Simulation summary

the gas-phase dissociation Ga(OiPr)2 → Ga(OiPr) + OiPr by PBE0-D3(BJ)//ωB97X-D3(BJ) (remark: not checked against measurements) -> bond dissociation energy at 0 K 1.56 eV
dissociative electron capture by gaseous MoFCl<sub>2</sub> to give MoCl<sub>2</sub> + F⁻ by CCSD(T)//ωB97X-D3(BJ) (remark: not checked against measurements) -> thermochemical threshold energy at 0 K 1.86 eV